Simulation summary

We ran HSE06 on r2SCAN geometries on a Ga atom (bonded to 4 O; 2.99 Å from the defect) at an O vacancy (charge +2; the missing O was bonded to 3 Ga; nearest metals Ga at 2.1 Å, Ga at 2.4 Å, Ga at 3.0 Å, Ga at 3.1 Å and Ga at 3.6 Å) in amorphous In-Ga-O with In:Ga = 1:5 (remark: such values missed their lab check; a learned potential made the glass; includes a lasting rearrangement of the glass) and found that its ⁷¹Ga NMR quadrupolar coupling parameter C_Q is -35.7 MHz. When a Ga atom (with a share of the trapped electrons; neighbours O at 1.87, 1.88 and 1.91 Å; nearest metal Ga at 2.43 Å; 2.99 Å from the defect) at interstitial H (charge -1; as a hydroxyl; nearest metals Ga at 2.4 Å, Ga at 2.5 Å, Ga at 2.8 Å, Ga at 3.0 Å and Ga at 3.2 Å) in amorphous Ga-Zn oxide (Ga:Zn = 5:1) is calculated with LAK on r2SCAN geometries (remark: such values missed their lab check; a learned potential made the glass; metals trap two of the electrons; includes a lasting rearrangement of the glass), the ⁷¹Ga NMR quadrupolar coupling parameter C_Q is -22.5 MHz and the quadrupolar asymmetry is 0.60. We ran r²SCAN on a Ga atom (bonded to 4 O; 3.59 Å from the defect) at an O vacancy holding two H (charge +2; as one H on metal and a hydroxyl; the missing O was bonded to 3 Ga; nearest metals Ga at 1.7 Å, Ga at 2.1 Å, Ga at 2.9 Å, Ga at 3.3 Å and Ga at 3.4 Å) in non-crystalline Ga2O3 (remark: such values missed their lab check; a learned potential made the glass) and found that its ⁷¹Ga NMR quadrupolar coupling parameter C_Q is -12.0 MHz and its quadrupolar asymmetry is 0.68. We ran HSE06 on r2SCAN geometries on a Ga atom (bonded to 5 O; 2.34 Å from the defect) at interstitial H (charge -1; as a hydroxyl; nearest metals Ga at 2.3 Å, In at 2.5 Å, In at 2.5 Å, In at 2.8 Å and Ga at 3.1 Å) in amorphous In-Ga oxide (In:Ga = 1:2) (remark: such values missed their lab check; a learned potential made the glass; metals trap two of the electrons, and in HSE06 such forms are almost never as stable as charge +1; includes a lasting rearrangement of the glass) and found that its ⁷¹Ga NMR quadrupolar coupling parameter C_Q is 19.1 MHz. We ran HSE06 on r2SCAN geometries on a Ga atom (bonded to 5 O; 3.46 Å from the defect) at an O vacancy holding two H (charge 0; as two H on metals; the missing O was bonded to 2 Ga and 2 Zn; nearest metals Zn at 1.7 Å, Ga at 2.0 Å, Ga at 2.2 Å, Zn at 2.4 Å and Zn at 3.5 Å) in amorphous Ga-Zn-O with Ga:Zn = 2:1 (remark: such values missed their lab check; a learned potential made the glass) and found that its ⁷¹Ga NMR quadrupolar coupling parameter C_Q is -8.2 MHz. When a Ga atom (bonded to 5 O; 2.30 Å from the defect) at an O vacancy holding two H (charge +2; as one H on metal and a hydroxyl; the missing O was bonded to 2 Ga and 1 Zn; nearest metals Ga at 1.8 Å, Ga at 1.9 Å, Zn at 2.6 Å, Ga at 2.9 Å and Ga at 3.7 Å) in amorphous indium gallium zinc oxide with an atomic ratio of In:Ga:Zn = 1:4:1 is calculated with r²SCAN (remark: such values missed their lab check; a learned potential made the glass), the ⁷¹Ga NMR quadrupolar coupling parameter C_Q is 10.3 MHz and the quadrupolar asymmetry is 0.70. When a Ga atom (bonded to 4 O; to 5 O without the defect; 1.92 Å from the defect) at an O vacancy (charge +2; the missing O was bonded to 2 Ga and 2 Zn; nearest metals Ga at 1.9 Å, Zn at 2.2 Å, Zn at 2.3 Å, Ga at 3.3 Å and Zn at 3.6 Å) in amorphous Ga-Zn oxide (Ga:Zn = 1:1) is calculated with r²SCAN (remark: such values missed their lab check; a learned potential made the glass; includes a lasting rearrangement of the glass), the ⁷¹Ga NMR quadrupolar coupling parameter C_Q is -19.7 MHz and the quadrupolar asymmetry is 0.79.